crystal & system & method & remark & ε_∞ (mean) \\
\hline
Be-substituted m-phase HfO₂ (P21/c) with a Be cation fraction of 9.38% and a compensating O-vacancy fraction of 4.69% & stress-free, one quasi-random Hf29Be3O61 cell & HSE06 hybrid DFT & not checked against measurements & 4.04 \\